Within DFT (r2SCAN), triclinic Cl2 N3 S1 Se1 V1 (No. 2) (remark: doubtful: it includes the strain energy of another functional's geometry) is found to have a ΔHf of -0.31 eV atom⁻¹.
trigonal Co7 Fe1 Ni2 (No. 156) was studied in DFT (PBEsol), where its ΔHf equals 0.01 eV atom⁻¹.
Within DFT (r2SCAN), tetragonal Ag2 Ru1 V1 (No. 129) is found to have a ΔHf of -0.07 eV atom⁻¹.
Within DFT (r2SCAN), rhombohedral Cu1 O6 Ru1 Sr2 (No. 146) (remark: doubtful: the cell isn't fully relaxed) is found to have a ΔHf of -1.92 eV atom⁻¹.